Calculated properties

When an In atom (bonded to 6 O; to 5 O without the defect; 2.86 Å from the defect) at interstitial H (charge -1; as a hydroxyl; nearest metals Ga at 2.5 Å, In at 2.7 Å, In at 2.9 Å, In at 2.9 Å and In at 2.9 Å) in a-In–Ga–Zn–O with cation ratio In:Ga:Zn = 10:1:1 is calculated with HSE06 on r2SCAN geometries (remark: such values missed their lab check, which had only other elements; a learned potential made the glass; metals trap two of the electrons, and in HSE06 such forms are almost never as stable as charge +1), the C_Q(¹¹⁵In) is -216 MHz. When an In atom (bonded to 6 O at 2.02 to 2.43 Å) in amorphous In-Ga oxide (In:Ga = 1:2) (defect-free, quenched sample 3) is calculated with HSE06 on r2SCAN geometries (remark: such values missed their lab check, which had only other elements; a learned potential made the glass), the C_Q(¹¹⁵In) is -241 MHz. When an In atom (bonded to 5 O; 2.66 Å from the defect) at interstitial H (charge +1; as a hydroxyl; nearest metals In at 2.5 Å, In at 2.6 Å, In at 2.7 Å, In at 2.8 Å and In at 2.9 Å) in amorphous In2O3 is calculated with HSE06 on r2SCAN geometries (remark: such values missed their lab check, which had only other elements; a learned potential made the glass; the sign means little, as η is near 1), the C_Q(¹¹⁵In) is -193 MHz. We ran r2SCAN meta-GGA on an In atom (bonded to 6 O at 2.10 to 2.43 Å) in a-In-Ga-O (cation ratio In:Ga = 2:1) (quenched, defect-free, sample ID 8) (remark: such values missed their lab check, which had only other elements; a learned potential made the glass) and found that its C_Q(¹¹⁵In) is -199 MHz and its quadrupole asymmetry parameter η is 0.56. We ran r2SCAN meta-GGA on an In atom (with a share of the trapped electrons; neighbours O at 2.20, 2.27, 2.37 and 2.40 Å; nearest metal Ga at 3.19 Å; 1.95 Å from the defect) at an O vacancy (charge 0; the missing O was bonded to 2 In and 2 Ga; nearest metals In at 2.0 Å, Ga at 2.0 Å, Ga at 2.4 Å, In at 2.9 Å and In at 3.4 Å) in a-In-Ga-O (cation ratio In:Ga = 1:1) (remark: such values missed their lab check, which had only other elements; a learned potential made the glass) and found that its C_Q(¹¹⁵In) is 160 MHz and its quadrupole asymmetry parameter η is 0.51. When an In atom (bonded to 5 O; to 6 O without the defect; 2.96 Å from the defect) at interstitial H (charge +1; as a hydroxyl; nearest metals Zn at 2.5 Å, In at 2.6 Å, In at 2.6 Å, Zn at 2.7 Å and In at 2.8 Å) in a-In-Zn-O (cation ratio In:Zn = 2:1) is calculated with r2SCAN meta-GGA (remark: such values missed their lab check, which had only other elements; a learned potential made the glass), the C_Q(¹¹⁵In) is 265 MHz and the quadrupole asymmetry parameter η is 0.59. We ran r2SCAN meta-GGA on an In atom (bonded to 5 O; 3.17 Å from the defect) at interstitial H (charge -1; as H on metal; nearest metals In at 1.7 Å, Ga at 2.4 Å, Ga at 2.9 Å, In at 2.9 Å and In at 3.2 Å) in amorphous In-Ga-Zn oxide (In:Ga:Zn = 3:1:1) (remark: such values missed their lab check, which had only other elements; a learned potential made the glass; usually not the lowest form at this charge) and found that its C_Q(¹¹⁵In) is 168 MHz and its quadrupole asymmetry parameter η is 0.53. We ran LAK on r2SCAN geometries on an In atom (bonded to 5 O; to 6 O without the defect; 2.21 Å from the defect) at an O vacancy (charge 0; the missing O was bonded to 2 In and 2 Zn; nearest metals In at 1.6 Å, Zn at 1.9 Å, In at 2.2 Å, Zn at 2.7 Å and In at 3.8 Å) in amorphous In-Zn oxide (In:Zn = 5:1) (remark: such values missed their lab check, which had only other elements; a learned potential made the glass; it may ionize in a larger cell; the sign means little, as η is near 1) and found that its C_Q(¹¹⁵In) is -214 MHz. When an In atom (bonded to 5 O at 2.11 to 2.18 Å) in amorphous In-Zn oxide (In:Zn = 1:1) (defect-free, quenched sample 6) is calculated with HSE06 on r2SCAN geometries (remark: such values missed their lab check, which had only other elements; a learned potential made the glass), the C_Q(¹¹⁵In) is 140 MHz. When an In atom (bonded to 4 O; 3.71 Å from the defect) at interstitial H (charge -1; as H on metal; nearest metals Zn at 1.6 Å, Zn at 1.7 Å, Zn at 2.8 Å, Zn at 3.1 Å and Zn at 3.2 Å) in amorphous In-Zn oxide (In:Zn = 1:3) is calculated with HSE06 on r2SCAN geometries (remark: such values missed their lab check, which had only other elements; a learned potential made the glass; usually not the lowest form at this charge; includes a lasting rearrangement of the glass), the C_Q(¹¹⁵In) is 245 MHz. We ran LAK on r2SCAN geometries on an In atom (bonded to 5 O; 3.04 Å from the defect) at interstitial H (charge -1; as a hydroxyl; nearest metals Zn at 2.4 Å, In at 2.5 Å, Zn at 2.6 Å, Zn at 3.0 Å and In at 3.0 Å) in a-In–Ga–Zn–O with cation ratio In:Ga:Zn = 2:1:2 (remark: such values missed their lab check, which had only other elements; a learned potential made the glass; it may ionize in a larger cell; metals trap two of the electrons, and in HSE06 such forms are almost never as stable as charge +1; includes a lasting rearrangement of the glass) and found that its C_Q(¹¹⁵In) is 190 MHz. We ran LAK on r2SCAN geometries on an In atom (bonded to 6 O; to 5 O without the defect; 3.76 Å from the defect) at an O vacancy with one H 2.3 Å away (charge -1; as H on metal; the missing O was bonded to 3 In; the metals nearest to the vacant site are In at 1.3 Å, In at 2.0 Å, In at 2.5 Å, In at 3.7 Å and In at 3.8 Å) in a-In-Ga-O (cation ratio In:Ga = 3:1) (remark: such values missed their lab check, which had only other elements; a learned potential made the glass; the structure isn't a minimum in HSE06; it may ionize in a larger cell; metals trap two of the electrons, and in HSE06 such forms are almost never as stable as charge +1) and found that its C_Q(¹¹⁵In) is -341 MHz. When an In atom (bonded to 6 O; 2.61 Å from the defect) at interstitial H (charge +1; as a hydroxyl; nearest metals Ga at 2.3 Å, In at 2.6 Å, Ga at 2.7 Å, In at 2.9 Å and In at 2.9 Å) in a-In-Ga-O (cation ratio In:Ga = 1:5) is calculated with LAK on r2SCAN geometries (remark: such values missed their lab check, which had only other elements; a learned potential made the glass), the C_Q(¹¹⁵In) is -155 MHz. We ran r2SCAN meta-GGA on an In atom (with a share of the trapped electrons; neighbours O at 2.08, 2.13, 2.27 and 2.44 Å; nearest metal In at 2.90 Å; 1.73 Å from the defect) at an O vacancy (charge 0; the missing O was bonded to 3 In; nearest metals In at 1.7 Å, In at 2.1 Å, In at 2.5 Å, In at 3.1 Å and In at 3.1 Å) in a-In–Ga–Zn–O with cation ratio In:Ga:Zn = 4:1:1 (remark: such values missed their lab check, which had only other elements; a learned potential made the glass; it may ionize in a larger cell) and found that its C_Q(¹¹⁵In) is 224 MHz and its quadrupole asymmetry parameter η is 0.36. When an In atom (bonded to 5 O; 2.81 Å from the defect) at interstitial H (charge -1; as a hydroxyl; nearest metals Zn at 2.5 Å, Zn at 2.8 Å, In at 2.8 Å, In at 2.8 Å and Zn at 2.8 Å) in a-In–Ga–Zn–O with cation ratio In:Ga:Zn = 5:1:3 is calculated with r2SCAN meta-GGA (remark: such values missed their lab check, which had only other elements; a learned potential made the glass; it may ionize in a larger cell; metals trap two of the electrons, and in HSE06 such forms are almost never as stable as charge +1; includes a lasting rearrangement of the glass), the C_Q(¹¹⁵In) is -254 MHz and the quadrupole asymmetry parameter η is 0.88. When an In atom (bonded to 6 O; to 5 O without the defect; 3.60 Å from the defect) at an O vacancy holding one H (charge +1; as H on metal; the missing O was bonded to 1 In and 2 Ga; nearest metals Ga at 1.9 Å, In at 2.1 Å, Ga at 2.4 Å, Zn at 2.8 Å and In at 3.6 Å) in amorphous In-Ga-Zn oxide (In:Ga:Zn = 1:2:1) is calculated with LAK on r2SCAN geometries (remark: such values missed their lab check, which had only other elements; a learned potential made the glass), the C_Q(¹¹⁵In) is 342 MHz.